DFT results

Crystal & Symmetry & Theory & Conduction-band-edge spin splitting calculated with HSE06 [meV] & HSE06 k-linear spin-splitting coefficient at the CBM [eV Å] & Rashba character of the spin texture around the conduction band minimum in HSE06 [%] & Single-axis share of the spin texture at the conduction band minimum in HSE06 [%] & Overall uniaxial spin fraction at the conduction band minimum in HSE06 [%] & Valence-band-edge valley splitting calculated with HSE06 [meV] \\
\hline
Bi15AlO24 & P1, triclinic & HSE06 with spin-orbit coupling & 10 & 0.27 & 17 & 74 & 74 & 0.000 \\